Computed values

Calculations on the (111) surface of ZrIrGa2 in Cmcm with r²SCAN yield an electron work function of 4.04 eV.
Calculations on BaTb2Rh3Ir3 in P-3m1 with r²SCAN yield a bulk modulus B0 of 156 GPa.
Calculations on the (100) surface of NiPtPb₃ in Pnma with RPBE (remark: relaxed again to a volume 9% larger than its try's) yield a hydrogen adsorption energy calculated with the RPBE functional of -0.06 eV.
Calculations on the (201) surface of L10 iron palladium in P4/mmm with r²SCAN yield an E_surf of 1.92 J/m².